Simulation summary

N12 gives Hf2Nb2Ti3C7 [R-3m, no. 166] a DOS within ~0.4 eV of E_F of 0.231 states/eV per atom. r2SCAN+rVV10 predicts that a neutral vacancy on the Ag sublattice in Ag2TcI6 [R-3, no. 148] (36-site supercell) has an average outward displacement of the defect's nearest neighbors of -0.044 Å and a maximum host-atom displacement of 0.111 Å. HSEsol predicts that Hf substituting for Mo in Mo3Ir [Pm-3n] (1 in 24) has a DOS within ~0.4 eV of E_F of 0.870 states/eV per atom. PBEsol predicts that an Ag-on-Mg substitution in chalcopyrite magnesium germanium phosphide (x_Ag = 6.25%) (remark: doubtful: the moment doesn't fit the electron count, so bands are partly filled on this k-mesh) has a total magnetic moment per cell of 0.746 μB and a maximum spin magnetic moment on a single atom of 0.087 μB. r²SCAN predicts that Mg3Zn18S9P2Te10 [P1] (middle pair) (remark: doubtful: the k-mesh, or the interpolation on it, may be too coarse) has a pair association energy (negative favors association) of 0.042 eV. r²SCAN gives a Cl-on-S substitution in Al2SSe2 [I4_1md, no. 109] (on 1 of 6 sublattice sites) (remark: doubtful) a total magnetic moment per cell of 0.333 μB and a maximum spin magnetic moment on a single atom of 0.054 μB. PBEsol predicts that SrPd2InSi [P4/nmm, no. 129] has a ΔH_f of -0.74 eV atom⁻¹. optB88-vdW gives a (110)-oriented surface of MgPtPdAl [F-43m, no. 216] (13.1-Å-thick slab) a calculated energy band gap of 0.00 eV. HSE12s predicts that a neutral vacancy on the Cs sublattice in Cs2CaSe2 [C2/c, no. 15] (30-site supercell) (remark: doubtful) has a total magnetic moment per cell of 0.500 μB and a maximum spin magnetic moment on a single atom of 0.191 μB. r2SCAN+SOC gives a Bi-on-W substitution (site 1 of 4) in Nb2W2CN3 [P3m1, no. 156] (x_Bi = 25%) a DOS within ~0.4 eV of E_F of 0.273 states/eV per atom. PBEsol gives a (11-20)-oriented surface of SrCuAs [P-6m2, no. 187] (10.4-Å-thick slab) a DOS within ~0.2 eV of E_F of 0.099 states/eV per atom. HSE06 predicts that a neutral vacancy on the As sublattice in Mg4As3 [I-43d, no. 220] (56-site supercell) has a DOS within ~0.4 eV of E_F of 0.338 states/eV per atom. PET-MAD-S 1.6+D3(BJ) (machine-learned potential) predicts that W2SnS4Se2 [Cm, no. 8] has an incompressibility of 48 GPa. LAK gives TiGaO3 [R3c] a total magnetic moment per atom of 0.20 μB per atom. mBEEF gives PtTe [P4_2/mmc, no. 131] (remark: doubtful: it includes the strain energy of another functional's geometry) a ΔH_f of -0.41 eV atom⁻¹. vdW-DF-C09 predicts that a Ta-on-vanadium substitution in ZrNbV4 [F-43m, no. 216] (on 1 of 16 sublattice sites) has a DOS within ~0.4 eV of E_F of 1.537 states/eV per atom. HSE06 gives a vanadium-on-Ca substitution in scheelite-type calcium molybdate (on 1 of 8 sublattice sites) a calculated energy of the lowest unoccupied state relative to the highest occupied state of 2.414 eV, a total magnetic moment per cell of 3 μB and a maximum spin magnetic moment on a single atom of 2.375 μB. PBEsol predicts that Y4RuIr2 [R-3m] (remark: without LO-TO splitting) has a top zone-centre optical mode of 189 cm⁻¹. SOGGA gives a (110)-oriented surface of MgAg2Cu [Fm-3m, no. 225] (4.4-Å-thick slab) (remark: doubtful: the k-mesh, or the interpolation on it, may be too coarse) a work function Φ of 4.14 eV. r²SCAN gives a neutral Ni antisite on the Pd site in PdNi2S4 [I4_1/amd, no. 141] (28-site supercell) an average outward displacement of the defect's nearest neighbors of -0.117 Å and a maximum host-atom displacement of 0.120 Å. vdW-DF2 predicts that Mg4Pt2PdAg [R-3m] has a DOS within ~0.2 eV of E_F of 0.330 states/eV per atom. HSE06 predicts that SiGe [R3m] has a calculated largest energy gap near the Fermi level of 1.007 eV and a calculated energy of the lowest unoccupied state relative to the highest occupied state of 1.007 eV. When Si0.5Ge0.5 (alloy, amorphous) is measured, the optical gap is 1.43 eV (film, hydrogenated a-Si,Ge:H, about 50 at.% Ge, magnetron sputtered, Tauc plot). r2SCAN+rVV10 predicts that a (100)-oriented surface of CaHOF [Pmn2_1, no. 31] (8.8-Å-thick slab) has a specific surface energy of 1.00 J m-2. r²SCAN gives a (100)-oriented surface of ordered In0.2Ga0.8As0.8Sb0.2 [Imm2, no. 44] (8.3-Å-thick slab) a specific surface energy of 0.62 J m-2.